1. pristine (0001) facet of β-phase Si₃N₄, O atom (in O2; bonded to O, and to N of the surface) of reacted O3 (split into O (on Si) and O2 (on N and Si)), coverage = 0.67/nm2: PBEsol ΔSCF on r2SCAN+rVV10 geometries (remark: its lab check passed, but had no case like this; the surface is metastable, as it has a lower form; other products may be lower; less sure, as electrons probably drifted into a level that the hole pulls down) core-level O 1s binding energy (from the vacuum level of the adsorbate-free surface, calibrated to one measured line) 538.72 eV
2. amorphous 3:1:2 indium-gallium-zinc oxide, Ga atom (bonded to 4 O; 3.56 Å from the defect) at an O vacancy (charge 0; the missing O was bonded to 3 In; nearest metals In at 1.8 Å, In at 1.8 Å, In at 2.1 Å, Ga at 3.6 Å and Zn at 3.7 Å): r2SCAN (remark: not checked against measurements; a learned potential made the glass; with the core hole its sign may differ) initial-state Ga 1s binding-energy shift (relative to its element's mean in the defect-free film) -0.10 eV, initial-state Ga 1s binding-energy shift (relative to the same atom without the defect) -0.05 eV
3. (2×2)-O/Ru(0001) with 1/4 ML of O at hcp sites, butanethiol adsorbed, 1.01 nm² surface unit cell: r2SCAN+rVV10 (remark: not checked against measurements) molecular adsorption energy (negative if bound) -1.90 eV
4. one Ti atom on free-standing graphene with a single C vacancy, at 6% biaxial tension: HSE06+rVV10 on r2SCAN+rVV10 geometries (remark: not checked against measurements; leaving the opening costs more) barrier to pass through the sheet from where it lands 1.72 eV
5. Yb-doped wurtzite AlN with Yb on 4.17% of cation sites, fully relaxed, single Al₄₆Yb₂N₄₈ SQS: r2SCAN+rVV10 (remark: this method missed its lab check) electromechanical coupling kt² 7.7 %
6. diamond cubic Si (Fd3̄m), Feᵢ, μ_tot(q = +1) = 3 μB, μ_tot(q = 0) = 2 μB: HSE06 (remark: this level is far from its measurements; such energies were too low in their lab check) vertical emission energy if radiative (electron capture at charge +1) 0.30 eV, vertical photoionization energy (electron release from charge 0) 0.50 eV, vertical emission energy if radiative (hole capture at charge 0) 0.64 eV, vertical photoionization energy (hole release from charge +1) 0.85 eV
7. amorphous In-Ga-Zn oxide (In:Ga:Zn = 2:1:2), In atom (bonded to 6 O at 2.07 to 2.56 Å), defect-free, quenched sample 1: r2SCAN with semicore states (remark: such values missed their lab check, which had only other elements; a learned potential made the glass) quadrupole coupling C_Q of ¹¹⁵In -250 MHz
8. amorphous indium zinc oxide (In:Zn = 1:1 in atomic ratio) with interstitial oxygen, at a site where it rests at charge 0 as a peroxide ion, with O bonded to Zn at 1.99 Å, Zn at 2.16 Å, In at 2.21 Å, and O bonded to Zn at 2.12 Å, Zn at 2.19 Å, In at 2.30 Å: HSE06 (relaxed in HSE06) (remark: a learned potential made the glass; not checked against measurements, and a related check on crystals missed; one site in one model) transition level below conduction band (0/-1) 0.29 eV, transition level above valence band (0/-1) 1.83 eV